Simulation summary

Task: estimate the DFT (r2SCAN) result for F6 Mg1 Rb1 Sc1 (space group F-43m, cubic) (temperature: 300).
Answer: lattice thermal conductivity in its best direction at 300 K by the Boltzmann equation in r2SCAN 4.46 W/(m K), lattice thermal conductivity in its worst direction at 300 K by the Boltzmann equation in r2SCAN 4.46 W/(m K), ratio of the best direction's lattice thermal conductivity to the worst's at 300 K by the Boltzmann equation in r2SCAN 1.00, mean lattice thermal conductivity with one isotope of each element at 300 K by the Boltzmann equation in r2SCAN 4.49 W/(m K), mean width of the phonons, as a share of their frequency, at 300 K by the Boltzmann equation in r2SCAN 2.3 % and free path beyond which half of the heat is carried at 300 K by the Boltzmann equation in r2SCAN 7.1 nm